Pnma YF3(010) on P42/ncm AuBr(001) / r²SCAN+rVV10 with HSE06 band edges / valence-band offset (YF3 minus AuBr): -4.96 eV / conduction-band offset (YF3 minus AuBr): 2.85 eV
monoclinic Nb2O5(100)/orthorhombic InSbS3(001) junction / r²SCAN+rVV10 with HSE06 band edges / valence-band offset (Nb2O5 minus InSbS3): -1.95 eV / conduction-band offset (Nb2O5 minus InSbS3): 0.00740 eV
P3121 Te(10-10) on F-43m AlAs(100) / r²SCAN+rVV10 with HSE06 band edges / valence-band offset (Te minus AlAs): 0.948 eV / conduction-band offset (Te minus AlAs): -0.620 eV
rhombohedral KLaTe2(10-14)/cubic CdTe(110) junction / r²SCAN+rVV10 with HSE06 band edges / valence-band offset (KLaTe2 minus CdTe): -0.306 eV / conduction-band offset (KLaTe2 minus CdTe): 0.362 eV
Imma SiB3(010) on F-43m AlSb(110) / r²SCAN+rVV10 with HSE06 band edges / valence-band offset (SiB3 minus AlSb): -0.671 eV / conduction-band offset (SiB3 minus AlSb): -0.0363 eV
monoclinic SrSiO3(11-1)/orthorhombic Ba2ZnSb2(010) junction / r²SCAN+rVV10 with HSE06 band edges / valence-band offset (SrSiO3 minus Ba2ZnSb2): -4.85 eV / conduction-band offset (SrSiO3 minus Ba2ZnSb2): 0.997 eV
Pmn21 Ag3PSe4(010) on Fd-3m Si(111) / r²SCAN+rVV10 with HSE06 band edges / valence-band offset (Ag3PSe4 minus Si): -0.191 eV / conduction-band offset (Ag3PSe4 minus Si): 0.0212 eV
P63mc CdSe(11-20) on P2/c LuTaO4(010) / r²SCAN+rVV10 with HSE06 band edges / valence-band offset (CdSe minus LuTaO4): 2.69 eV / conduction-band offset (CdSe minus LuTaO4): -1.56 eV
orthorhombic BaSiN2(010)/cubic SrTiO3(110) junction / r²SCAN+rVV10 with HSE06 band edges / valence-band offset (BaSiN2 minus SrTiO3): 2.63 eV / conduction-band offset (BaSiN2 minus SrTiO3): 3.44 eV
orthorhombic BaCO3(001)/tetragonal CuInS2(101) junction / r²SCAN+rVV10 with HSE06 band edges / valence-band offset (BaCO3 minus CuInS2): -1.35 eV / conduction-band offset (BaCO3 minus CuInS2): 3.73 eV
P4/nmm NdSF(001) on P63/mmc MoS2(0001), fit 2 / r²SCAN+rVV10 with HSE06 band edges (remark: 4f levels left out) / valence-band offset (NdSF minus MoS2): -1.30 eV / conduction-band offset (NdSF minus MoS2): -0.690 eV
orthorhombic CaBr2(010)/B1 MgO(100) junction / r²SCAN+rVV10 with HSE06 band edges / valence-band offset (CaBr2 minus MgO): -1.76 eV / conduction-band offset (CaBr2 minus MgO): -2.57 eV